DFT results

Formula, System, Functional, Remark, Result
"Ge(111), with one Cl on each top Ge atom, after adsorbing 9.6 Cl per nm²", 1.25 nm² cell, RPBE//r2SCAN+rVV10, "a rebuilt layer, which a real surface needn't reach; r2SCAN+rVV10 missed its lab check on level shifts", "E_vac(modified) − E_vac(unmodified), each relative to the potential deep in the slab 0.47 eV"
4H-SiC, "substitutional S impurity at the C site neighboring a Si vacancy defect (SC–VSi), 4H polytype, charge 0, spin 1, on the hexagonal site of C and the hexagonal site of Si, about Cs symmetry, nucleus: C with 3 Si at 1.82 Å, 3.33 Å from the atom with the most spin", DD-PBE0 on HSE06 geometries, -, "carbon-13 contact hyperfine coupling 48.8 MHz; dipolar part of the ¹³C hyperfine interaction, (A∥ − A_iso)/2 19.5 MHz; net spin within the atom's Voronoi cell 0.441 electrons"